Computed values

amorphous InGaZnO_x (In/Ga/Zn molar ratio 2/2/1), O atom (bonded to 1 In, 1 Ga and 1 Zn; 2.03 Å from the defect) at interstitial H (charge -1; as a hydroxyl; nearest metals Zn at 2.5 Å, In at 2.7 Å, Zn at 2.7 Å, In at 3.0 Å and Ga at 3.1 Å) / LAK on r2SCAN geometries (remark: such values missed their lab check; a learned potential made the glass; metals trap two of the electrons, and in HSE06 such forms are almost never as stable as charge +1) / ¹⁷O quadrupole coupling constant (C_Q): 3.99 MHz
InGaZnO4 in the amorphous state, O atom (bonded to 2 In and 1 Ga; 2.85 Å from the defect) at an O vacancy holding two H (charge +2; as one H on metal and a hydroxyl; the missing O was bonded to 2 Ga and 1 Zn; nearest metals Ga at 1.8 Å, Ga at 1.9 Å, Zn at 2.5 Å, Zn at 3.9 Å and Ga at 3.9 Å) / r2SCAN (remark: such values missed their lab check; a learned potential made the glass) / ¹⁷O quadrupole coupling constant (C_Q): 4.70 MHz / quadrupole asymmetry parameter η: 0.41